First-principles data

At the HSE06-D3(BJ)//r²SCAN+rVV10 with a ωB97M-V cluster correction level, the etch step (*O)SiF3 + ClF3(g) → *OClF2 + SiF4(g) (ClF3 breaking the last Si-O back bond; once the site has reacted with 2 HF) on a-SiO₂ (4.1 F/nm²) (Si site, reactant r(Si-F) = 1.56, 1.57, 1.57 Å and r(Si-O) = 1.60 Å, rupture of the 1.60 Å bond, A_cell = 1.45 nm²) (remark: r2SCAN+rVV10 missed its lab check on barriers; a lower path may exist; one patch of a glass that a learned potential made; one site of one small amorphous model; the surface is metastable, as it has a lower form) shows an E(TS) − E(adsorbed reactants) of 1.36 eV, a transition-state energy relative to the separated reactants of 1.03 eV and an activation energy of the reverse reaction starting from the adsorbed products of 0.89 eV.